DFT results

A Pt_Si center in pyrite-type SiN2 (1 in 8) was studied in LAK, where its computed maximum bandgap in the neighbourhood of the Fermi energy equals 3.906 eV and its computed occupied-unoccupied gap equals 3.906 eV.
Cs2KMoCl6 in Fm-3m was studied in revTPSS (remark: doubtful: it includes the strain energy of another functional's geometry), where its ΔE_f equals -1.62 eV atom⁻¹.
Within r2SCAN, a Rh_Co center (next to 1 Fe, 4 Sb and 3 Sc) in Co2FeScSb2 in Pmn2_1, No. 31 (1 in 8) is found to have a density of electronic states g(E) within roughly 0.4 eV on either side of the Fermi level of 0.478 states/eV per atom, a spin polarization near E_F of 34.05 %, a cell spin magnetic moment of 12.12 μB and a largest on-site spin moment of 3.132 μB.
Within HSE06, a (0 0 1)-oriented surface of Cu6NiSc2 in C2/m, No. 12 (11.2 Å film) is found to have a computed E_gap of 0.00 eV.
Within r²SCAN+D3(BJ), In3Ga5Se4S4 in Pm is found to have a V/N of 25.0 Å³ per atom.
Within r2SCAN, a (110) film of LaYRhCu (about 10 Å thick) is found to have a work function of 2.76 eV.
Within r2SCAN, a (1 0 0)-oriented surface of MnMgGe in P4/nmm, No. 129 (7.7 Å film) is found to have a magnetization M of 1.11 μ_B/atom.
Within HSE06, a Br_Se center in LaSrAsSe in R3m, No. 160 (1 in 7) (remark: doubtful: it includes the strain energy of another functional's geometry) is found to have a substitution energy E_sub of 0.74 eV.